First-principles data

Calculations on a neutral Si vacancy (6-fold site) in GeSi2N4 [Imma] (28-atom cell) with PBEsol yield a mean outward relaxation of the nearest neighbours around the defect of 0.185 Å and a largest displacement of a host atom of 0.266 Å. With PBEsol, we obtain for the (110) surface of NaC [I41/acd] (7.1 Å film) an ionization potential of 4.93 eV. With PBE+D3(BJ), we obtain for a sheet of BiSbTe$_{3}$ [P2$_{1}$/m] (1 layer) an energy of cleavage of 0.47 J/m². Calculations on As$_{4}$CdGe$_{2}$Zn [I$\bar{4}$] with HSE06 (remark: doubtful: it includes the strain energy of another functional's geometry) yield an enthalpy of mixing ΔH$_{mix}$ from the I$\bar{4}$2d end members CdGeAs$_{2}$ and ZnGeAs$_{2}$ of 9.061 meV atom⁻¹. With PET-OMAD-S (machine-learned potential), we obtain for V$_\text{Mo}^{0}$ (12-fold site) in B$_{2}$Mo$_{3}$ [P4/mbm] (30-atom cell, Mo-rich) a formation energy of 1.67 eV. Calculations on WMoTe4 [P-6m2] with rVV10 yield a calculated maximum gap around the Fermi energy of 0.733 eV and a calculated E$_{LUMO}$ − E$_{HOMO}$ of 0.733 eV. With PBE, we obtain for In2Al3GaN6 [P1] (remark: doubtful: it includes the strain energy of another functional's geometry) an enthalpy of mixing ΔH$_{mix}$ from the Cmc21 end members InAl$_{2}$N$_{3}$ and InGa$_{2}$N$_{3}$ of 1.755 meV atom⁻¹. With MACE-MPA-0 (machine-learned potential), we obtain for a (100)-oriented surface of AsGa$_{3}$N$_{2}$ [Imm2] (5.1 Å film) a surface energy per unit area of 0.63 J/m². Calculations on Sb$_\text{Sn}$ (site 8 of 10) in GeSn$_{5}$ [P1] (1 in 20) with PBEsol+D3(BJ) (remark: doubtful: it includes the strain energy of another functional's geometry) yield an energy of substitution of 0.39 eV. Calculations on ordered Sn$_{0.2}$Si$_{0.3}$Ge$_{0.5}$ [C2] with MACE-MPA-0 (machine-learned potential) yield a bulk modulus B$_{0}$ of 61 GPa. Calculations on Co$_{4}$Fe$_{5}$Pt [P4/mmm] with PBEsol yield an a-axis length of 2.752 Å and a lattice constant c of 15.11 Å. With PBEsol, we obtain for 6R-CaSi$_{2}$ an a-axis length of 3.856 Å and a lattice constant c of 29.77 Å. Experimentally, it has a = 3.855, c = 30.6 Å (C12). Calculations on a (11$\bar{2}$0)-oriented surface of Al$_{2}$As$_{2}$GaP [P3m1] (4.0 Å film) with r2SCAN yield an ionization potential of 5.87 eV. With PBEsol, we obtain for Zn$_\text{Mn}$ in MnRbSb [P4/nmm] (under -1.5% of biaxial strain in the (001) plane (on the ordered crystal's own axes), 1 in 8) a net magnetic moment of the simulation cell (spin only) of 5.002 μB and a maximum spin magnetic moment on a single atom of 3.806 μB. Calculations on a sheet of Br$_{2}$Pb [Cmce] (1 layer) with rev-vdW-DF2 yield an ionization potential of 7.18 eV. Calculations on Al$_{2}$AsIn$_{2}$N$_{3}$ [Pm] with PET-MAD-S 1.6+D3(BJ) (machine-learned potential) yield an E$_{f}$ of -0.59 eV per atom.